Al7 Au3 Tm1 [R-3c] | r2SCAN | resistivity at 300 K with current parallel to a 14 μΩ cm | c-axis resistivity at 300 K 42 μΩ cm
Al1 Ni4 Y1 [Cmmm] | r2SCAN | resistivity at 300 K with current parallel to a 13 μΩ cm | resistivity ρ_b at T = 300 K 14 μΩ cm | c-axis resistivity at 300 K 12 μΩ cm
B1 Sn3 Zr5 [P6_3/mcm] | r2SCAN | resistivity at 300 K with current parallel to a 110 μΩ cm | c-axis resistivity at 300 K 29 μΩ cm
Al2 Mn1 [Cmcm] | PBEsol | resistivity at 300 K with current parallel to a 33 μΩ cm | resistivity ρ_b at T = 300 K 150 μΩ cm | c-axis resistivity at 300 K 33 μΩ cm